## non-crystalline In–Ga–Zn oxide with [In]:[Ga]:[Zn] = 2:1:1, O atom (bonded to 2 In and 1 Ga at 1.85 to 2.14 Å), pristine, quenched model 3
DFT (r2SCAN) results
remark: such values missed their lab check; a learned potential made the glass
C_Q(¹⁷O): 4.30 MHz
EFG tensor asymmetry: 0.25

## a regular Zn-O bond near the interface of amorphous HfO2 on amorphous InGaZn4O7, 0.2 Å into the amorphous HfO2 from interface 1, total charge 0, reaction: among the atoms of Zn-O + HF, a step that breaks Zn-O, Zn-O, Hf-O, Hf-F, Hf-O, Hf-O, Hf-F, Hf-O and O-H and forms Ga-O, Hf-O, Hf-O, Hf-O, Hf-F, Hf-F and O-H
DFT (r2SCAN) results
remark: one path at one site in one model; a more direct path may be much lower; only H's modes are counted, with one too many at the saddle; not checked against measurements
forward-barrier shift from zero-point motion with hydrogen: 0.009 eV
zero-point energy correction to the forward activation energy, with deuterium: 0.007 eV
change in reverse barrier height due to zero-point energy, H case: 0.003 eV
ZPE correction to the reverse activation energy (D): 0.002 eV
zero-point energy of the products minus that of the reactants, with hydrogen: 0.006 eV
ΔZPE of reaction for D: 0.005 eV

## MoO2 adsorbed on Mo(111)
r²SCAN+rVV10//rev-vdW-DF2 results
remark: the same calculation in rev-vdW-DF2 missed its lab check on binding energies
harmonic Gibbs free energy of adsorption at 10 Pa and 200 °C: -6.25 eV
harmonic Gibbs free energy of adsorption at 10 Pa and 300 °C: -5.96 eV
harmonic Gibbs free energy of adsorption at 10 Pa and 400 °C: -5.67 eV

## tetragonal CaNi2Si2 [I4/mmm]
hybrid DFT (HSE06) results
remark: not checked against measurements; this method has a lower state, which isn't used
ballistic conductance per unit area across the (001) plane: 0.677 ×10¹⁵ S/m²
ballistic conductance per unit area across the (100) plane: 0.831 ×10¹⁵ S/m²
ballistic conductance per unit area across the (110) plane: 0.794 ×10¹⁵ S/m²
ballistic conductance per unit area across the (101) plane: 0.832 ×10¹⁵ S/m²
ballistic conductance per unit area across the (111) plane: 0.806 ×10¹⁵ S/m²
orientation-averaged ballistic conductance per unit area: 0.800 ×10¹⁵ S/m²